Calculations on monoclinic BaSrHf2N4 in P21/m with DFT-r2SCAN yield a ΔE$_f$ of -1.59 eV per atom. Calculations on Cu3BeFe8O16 in C2 with r2SCAN+U yield a ΔE$_f$ of -1.49 eV per atom.